Q: What does r²SCAN give for a Ga atom (bonded to 4 O; 3.61 Å from the defect) at an O vacancy (charge +2; the missing O was bonded to 3 In; nearest metals In at 1.9 Å, In at 2.3 Å, In at 2.3 Å, Ga at 3.0 Å and Ga at 3.5 Å) in amorphous InGaZnO4 (cooled at 3 K/ps) (remark: such values missed their lab check; a learned potential made the glass)?
A: The quadrupole coupling C_Q of ⁷¹Ga is -22.7 MHz and the field-gradient asymmetry η is 0.83.